First-principles data

Q: What does r2SCAN+rVV10 give for initially bare monoclinic WO3(001), after adsorbing 5.5 HCl per nm² (1.08 nm² cell) (remark: from a provisional projection)?
A: The mean H-O ICOHP for added H bonded to 1 O is -8.09 eV and the ICOBI bond index of the H–O bonds, averaged over added H with O coordination number 1 is 0.64.

Task: estimate the r2SCAN+rVV10 result for hydroxylated monoclinic ZrO2(001), with 7.5 bridging OH per nm², after adsorbing 0.9 HF per nm² (1.07 nm² cell) (remark: from a provisional projection).
Answer: mean H-O ICOHP for added H bonded to 1 O -9.28 eV and ICOBI bond index of the H–O bonds, averaged over added H with O coordination number 1 0.78

Q: What does r2SCAN+rVV10 give for initially bare anatase TiO2(001), after adsorbing 10.9 HF per nm² (1.28 nm² cell) (remark: a rebuilt layer, which a real surface needn't reach; from a provisional projection; the starting surface has a lower form)?
A: The mean H-O ICOHP for added H bonded to 1 O is -8.95 eV and the ICOBI bond index of the H–O bonds, averaged over added H with O coordination number 1 is 0.71.